First-principles data

Task: estimate the r2SCAN+SOC result for Hg4Zn3Cd3S6Te4 (Cm) (remark: doubtful: it includes the strain energy of another functional's geometry).
Answer: mixing energy relative to Hg<sub>2</sub>Cd<sub>3</sub>S<sub>3</sub>Te<sub>2</sub> and Hg<sub>2</sub>Zn<sub>3</sub>S<sub>3</sub>Te<sub>2</sub> in the R3m structure 1.513 meV/atom